Calculations on SrOs$_2$O$_6$ (strontium osmium oxide) (space group #162) with SevenNet-l3i5 (machine-learned potential) yield a bulk modulus B$_0$ of 82 GPa.
Calculations on KCdI$_2$Br (space group #123) with PET-MAD-S 1.6 (machine-learned potential) yield a softest optical mode frequency at q = 0 (negative if unstable) of -32.89 cm^-1.
With HSE06, we obtain for CaBeSe$_2$ (calcium beryllium selenide) (space group #122) a theoretical electronic band gap of 3.27 eV.
Calculations on AlIn$_2$Se$_2$S$_2$ (space group #12) with LDA yield an electronic DOS in a window of about ±0.2 eV centered on the Fermi energy of 0.208 states/eV per atom.
Calculations on ordered MgSnP$_{1.5}$As$_{0.5}$ (space group #5) (under biaxial strain of +0.75% in the (001) plane) with PET-MAD-S 1.6 (machine-learned potential) (remark: without LO-TO splitting) yield a highest optical phonon frequency at Γ of 345 cm^-1.
With LDA+SOC, we obtain for intermetallic RhPd$_3$ (space group #139) a net spin moment of 0.27 Bohr magnetons per atom.
With r2SCAN, we obtain for GaAlPBi (space group #156) (remark: without LO-TO splitting) a highest optical phonon frequency at Γ of 361 cm^-1.
Calculations on ordered ZnS$_{0.25}$Se$_{0.25}$Te$_{0.5}$ (space group #8) (+3% [010] uniaxial strain, lateral dimensions fixed) with PBEsol (remark: without LO-TO splitting) yield a highest optical phonon frequency at Γ of 290 cm^-1.
Calculations on Ag2Pt3Zn (space group P4/mmm) with WC yield an electronic DOS in a window of about ±0.2 eV centered on the Fermi energy of 0.438 states/eV per atom.
Calculations on Zn$_2$SnS$_2$Se (space group #156) with HSEsol yield a cell volume per atom of 24.7 Å³/atom.
With LDA, we obtain for InAl$_2$NAs$_2$ (space group #8) (at 8 GPa) a cell volume per atom of 17.4 Å³/atom.
Calculations on Cs2AsNO6 (space group Pmm2) with r2SCAN (remark: doubtful: two programs disagree under PBEsol) yield an avg. distance from As to its 3 NNs of 1.634 angstrom.